First-principles data

Within PBE+D3(BJ), a two-dimensional crystal of YBiI₆ (space group R3) (thickness 1 layer) is found to have a cleavage energy of 0.20 J/m2.

A two-dimensional crystal of AlBN₂ was studied in DFT-LDA, where its electron affinity equals 1.54 eV.

The (0001) surface of hcp Fe (space group P63/mmc) (5.8 Å film) was studied in rSCAN (remark: doubtful), where its calculated band gap equals 0.00 eV. Experiment gives bulk Fe (phase not stated) a band gap of 0 eV (a metal, no gap).

Within DFT (PBEsol), the (112̄0) facet of LiGdSe₂ (space group R3̄m) (d_slab = 6.1 Å) is found to have a calculated band gap of 0.28 eV.

Within DFT (PBE), an As_Ge center in 2H-SiGe (substituted fraction x = 1/24) is found to have a lattice constant a of 3.954 Å, a lattice constant c of 6.480 Å, a mean distance from the doped site to its 4 nearest neighbours of 2.464 Å and a change in volume per atom of 0.151 %.

Within rev-vdW-DF2, a two-dimensional crystal of Ni₂SbPS₆ (space group P31m) (2-layer-thick film) (remark: doubtful) is found to have a work function of 5.46 eV.

WMoSTe₃ (space group Pmn2₁) was studied in PBE+D3(BJ), where its calculated band gap equals 0.67 eV.

The (100) facet of LaGeSn (space group I4̄m2) (d_slab = 6.5 Å) was studied in DFT-LDA, where its density of states within about 0.2 eV of the Fermi level equals 0.594 states/eV per atom.